Computed values

GGA-PBE gives the (10-10) surface of Hf3As2S3 (P-62m) (6.2 Å film) an electron affinity χ of 3.5 eV.
GGA-PBEsol predicts that the rhombohedral ordered AlAs0.5Sb0.5 (11-20) surface (R3m) (film thickness 8.4 Å) has an electron affinity χ of 4.3 eV.
GGA-PBE predicts that the tetragonal KLaTi2O6 (100) surface (I-42m) (film thickness 5.5 Å) has an electron affinity χ of 1.9 eV.
GGA-PBEsol gives a 2D sheet of Mo2Se2STe an electron affinity χ of 3.7 eV.
r²SCAN gives a sheet of MoSeTe (P63mc) (3 layers) (remark: doubtful) an electron affinity χ of 5.7 eV.
r²SCAN predicts that the rhombohedral ordered Na0.5Li0.5Cl (11-20) surface (R-3m) (film thickness 7.5 Å) has an electron affinity χ of 1.3 eV.
Measurements on SnO (P4/nmm) find an electron affinity of 3.8 eV (printed film about 4 nm thick, UPS). PBE+D3(BJ) gives a sheet of alpha-SnO (P4/nmm) (1 layer) an electron affinity χ of 2.4 eV.
PBE+D3(BJ) predicts that a 2D sheet of monoclinic ordered GaTe0.25Se0.75 (P2/m) (layer number N = 1) (remark: doubtful) has an electron affinity χ of 3.8 eV.
HSE06@PBE predicts that a 2D sheet of HfS2 has an electron affinity χ of 5.5 eV.
r²SCAN gives the monoclinic ordered Ge0.5Sn0.5O2 (001) surface (P21/c) (film thickness 10.3 Å) an electron affinity χ of 5.9 eV.
GGA-PBEsol predicts that the rhombohedral InGaO3 (0001) surface (R-3) (film thickness 18.8 Å) has an electron affinity χ of 4.6 eV.
TPSS predicts that the tetragonal BiCuSeO (100) surface (P4/nmm) (film thickness 3.9 Å) has an electron affinity χ of 3.3 eV.
PBE+D3(BJ) predicts that a 2D sheet of monoclinic Bi3SbTe6 (Pm) (3L) (remark: doubtful) has an electron affinity χ of 4.5 eV.
HSE06@PBE gives the orthorhombic ordered Ge0.5Si0.5O2 (110) surface (C2221) (film thickness 5.1 Å) an electron affinity χ of 3.9 eV.
PBE+rVV10L gives the (10-10) surface of ScInGa2O6 (P-3m1) (11.5 Å film) an electron affinity χ of 4.5 eV.
GGA-PBEsol predicts that the (100) surface of matlockite (PbFCl) (film thickness 10.2 Å) has an electron affinity χ of 2.9 eV.
GGA-PBE predicts that a 2D sheet of monoclinic NbMoReS6 (Cm) (2L) (remark: doubtful) has an electron affinity χ of 4.6 eV.
GGA-PBE gives the monoclinic ordered Hf0.5Ti0.5O2 (010) surface (Pc) (film thickness 14.2 Å) an electron affinity χ of 4.8 eV.
GGA-PBEsol gives a 2D sheet of Janus PtSSe (P3m1) (layer number N = 1) (remark: doubtful) an electron affinity χ of 4.8 eV.
GGA-PBEsol gives the monoclinic TiGe2O6 (001) surface (C2) (film thickness 17.3 Å) an electron affinity χ of 4.7 eV.
GGA-PBEsol gives the (110) surface of AlInN2 (P4/mmm) (6.6 Å film) an electron affinity χ of 3.5 eV.
GGA-PBEsol predicts that a (11-20)-oriented film of ordered Mg0.5Zn0.5Se (roughly 8 Å in thickness, a {110} face of the cubic parent, outermost selenium substituted with tellurium) has an electron affinity χ of 3.6 eV.
HSE predicts that the monoclinic Ge2Sb2Te5 (010) surface (Cm) (film thickness 12.0 Å) has an electron affinity χ of 4.0 eV.
In experiments on HfO2 (phase not stated), the electron affinity is 2.7 eV. r²SCAN predicts that the tetragonal HfO2 (100) surface (film thickness 10.7 Å) has an electron affinity χ of 1.7 eV.